## diffusion of the pair of substitutional Ru and a vacancy on Al sites along the Σ5 (310)[001] symmetric tilt grain boundary in L12 Al3Sc
RPBE results
remark: not checked against measurements
E_seg relative to the same defect in bulk Al3Sc (negative = bound): -2.31 eV